Task: estimate the LDA result for Ge substituting for Ti in Ti2C [Fd-3m] (1 in 32) (remark: doubtful: it includes the strain energy of another functional's geometry).
Answer: substitutional energy 2.67 eV

Task: estimate the LAK result for Al substituting for Sn in SnS2 [I-42d] (1 in 10) (remark: doubtful: it includes the strain energy of another functional's geometry).
Answer: substitutional energy -0.43 eV

Q: What does vdW-DF2 give for a Si atom occupying a Ga lattice site (Si<sub>Ga</sub>) in BaPd<sub>3</sub>Ga<sub>2</sub> [P6/mmm] (substitution level 1/12) (remark: doubtful: it includes the strain energy of another functional's geometry)?
A: The substitutional energy is 0.35 eV.

Task: estimate the PET-MAD-S 1.6 (machine-learned potential) result for Pb substituting for Au in RbKAuP [P21/m] (1 in 8).
Answer: substitutional energy 1.51 eV

Task: estimate the r²SCAN+rVV10 result for a Cd atom occupying a Zn lattice site (Cd<sub>Zn</sub>) in BeZn<sub>3</sub>S<sub>4</sub> [P-43m] (substitution level 1/12).
Answer: substitutional energy 0.60 eV

Task: estimate the r²SCAN+rVV10 result for a Be atom occupying a Pt lattice site (Be<sub>Pt</sub>) in 1T-platinum disulphide (substitution level 1/9).
Answer: substitutional energy 1.04 eV

Task: estimate the r2SCAN result for W substituting for Sc (next to 3 As, 2 S and 1 Sb) in Sc6SbAs3S2 [P-1] (1 in 18).
Answer: substitutional energy 4.86 eV

Task: estimate the PBEsol result for a Zn atom occupying an In lattice site (Zn<sub>In</sub>) in InAl<sub>5</sub>P<sub>3</sub>Sb<sub>3</sub> [P3m1] (substitution level 1/4).
Answer: substitutional energy -0.53 eV

Task: estimate the r²SCAN+rVV10 result for an Ag atom occupying a Ti lattice site (Ag<sub>Ti</sub>) (site 2 of 3) in MgTi<sub>5</sub>Ni<sub>6</sub> [C2/m] (substitution level 1/10).
Answer: substitutional energy 0.44 eV

Task: estimate the PET-OMat-S (machine-learned potential) result for a Pb atom occupying an Al lattice site (Pb<sub>Al</sub>) in α-sodium aluminum hexafluoride (substitution level 1/4).
Answer: substitutional energy 7.18 eV

Task: estimate the PBEsol result for Se substituting for Te (site 3 of 7) in Cd2Hg3Zn2Te7 [Cm] (1 in 21).
Answer: substitutional energy -0.09 eV

Q: What does r2SCAN give for a Sn atom occupying a Sb lattice site (Sn<sub>Sb</sub>) (site 2 of 3) in Ba<sub>2</sub>YPd<sub>3</sub>Sb<sub>4</sub> [C222] (substitution level 1/12)?
A: The substitutional energy is 0.17 eV.

Task: estimate the LDA result for a Cr atom occupying a Zn lattice site (Cr<sub>Zn</sub>) in zinc telluride (ZnTe) [P6<sub>4</sub>22] (substitution level 1/12) (remark: doubtful: it includes the strain energy of another functional's geometry).
Answer: substitutional energy 1.58 eV

Task: estimate the HSE06 result for a Ca atom occupying an In lattice site (Ca<sub>In</sub>) in rock-salt indium(II) selenide (substitution level 1/16) (remark: doubtful: it includes the strain energy of another functional's geometry).
Answer: substitutional energy -3.06 eV

Q: What does r²SCAN+D3(BJ) give for Br substituting for Se (site 2 of 3) in Rb2Sb2SSe3 [P1] (1 in 12) (remark: doubtful: it includes the strain energy of another functional's geometry)?
A: The substitutional energy is -0.50 eV.

Task: estimate the PBEsol result for a Sn atom occupying an In lattice site (Sn<sub>In</sub>) (site 3 of 3) in In<sub>3</sub>AlP<sub>2</sub>Sb<sub>2</sub> [Pm] (substitution level 1/12).
Answer: substitutional energy 0.83 eV

Q: What does PET-OMat-S (machine-learned potential) give for V substituting for Al in AlSb [F-43m] (1 in 16)?
A: The substitutional energy is 1.71 eV.

Q: What does r2SCAN give for a Co atom occupying a Pd lattice site (Co<sub>Pd</sub>) (14-fold site) in Pd<sub>3</sub>B [Pnma] (substitution level 1/24)?
A: The substitutional energy is 0.84 eV.

Q: What does HSE06 give for a Co atom occupying a Ni lattice site (Co<sub>Ni</sub>) in Ag<sub>3</sub>Cu<sub>2</sub>NiSn<sub>2</sub> [P-4m2] (substitution level 1/4) (remark: doubtful: it includes the strain energy of another functional's geometry)?
A: The substitutional energy is 1.47 eV.

Q: What does r2SCAN give for an In atom occupying a Ge lattice site (In<sub>Ge</sub>) (site 2 of 2) in La<sub>8</sub>PtGe<sub>5</sub> [I-4] (substitution level 1/10)?
A: The substitutional energy is 1.36 eV.

Q: What does optB88-vdW give for a Sb atom occupying a Ge lattice site (Sb<sub>Ge</sub>) (site 6 of 9) in Ge<sub>9</sub>Si<sub>7</sub> [P3m1] (substitution level 1/27) (remark: doubtful: it includes the strain energy of another functional's geometry)?
A: The substitutional energy is 1.12 eV.

Task: estimate the HSE06 result for Mn substituting for Co in ScCoTiSi2 [C2/m] (1 in 6).
Answer: substitutional energy 1.90 eV

Task: estimate the PET-OMat-S (machine-learned potential) result for a Zr atom occupying a Ti lattice site (Zr<sub>Ti</sub>) in TiNb<sub>3</sub>C<sub>2</sub>As<sub>2</sub> [P3m1] (substitution level 1/4).
Answer: substitutional energy -0.01 eV

Q: What does BEEF-vdW give for a Sn atom occupying a Pb lattice site (Sn<sub>Pb</sub>) in K<sub>2</sub>PbSeTe [P-1] (substitution level 1/6) (remark: doubtful: it includes the strain energy of another functional's geometry)?
A: The substitutional energy is -0.04 eV.

Q: What does SCAN+rVV10 give for a Te atom occupying a Br lattice site (Te<sub>Br</sub>) in RbBrCl<sub>2</sub> [P6<sub>3</sub>/mmc] (substitution level 1/8) (remark: doubtful: it includes the strain energy of another functional's geometry)?
A: The substitutional energy is 1.08 eV.

Task: estimate the MS1 result for the point defect Br_{Te} in monoclinic Cd₃SSeTe [Cc, No. 9] (on 1 of 6 sublattice sites) (remark: doubtful: it includes the strain energy of another functional's geometry).
Answer: substitutional energy 0.42 eV

Q: What does PET-OMat-S (machine-learned potential) give for a Ni atom occupying a Fe lattice site (Ni<sub>Fe</sub>) in epsilon-iron monosilicide (substitution level 1/16)?
A: The substitutional energy is -0.03 eV.

Task: estimate the r2SCAN result for a Mg atom occupying a Si lattice site (Mg<sub>Si</sub>) in tetragonal diplatinum silicide (substitution level 1/8).
Answer: substitutional energy 0.49 eV

Q: What does HSE06 give for a Nb atom occupying a Ta lattice site (Nb<sub>Ta</sub>) in Ti<sub>3</sub>TaRu<sub>2</sub> [P4/mmm] (substitution level 1/4)?
A: The substitutional energy is 0.03 eV.

Task: estimate the r2SCAN result for Hf substituting for Zr in MgLa2ZrO6 [P21/c] (1 in 4) (remark: doubtful).
Answer: substitutional energy -0.30 eV

Q: What does HSE06 give for an I atom occupying a Te lattice site (I<sub>Te</sub>) in Cu<sub>3</sub>NbS<sub>2</sub>Te<sub>2</sub> [Cmm2] (substitution level 1/8) (remark: doubtful: it includes the strain energy of another functional's geometry)?
A: The substitutional energy is 0.99 eV.

Task: estimate the HSE06 result for a Si atom occupying a P lattice site (Si<sub>P</sub>) (site 2 of 2) in InGa<sub>2</sub>PAs<sub>2</sub> [P3m1] (substitution level 1/8) (remark: doubtful: it includes the strain energy of another functional's geometry).
Answer: substitutional energy 1.77 eV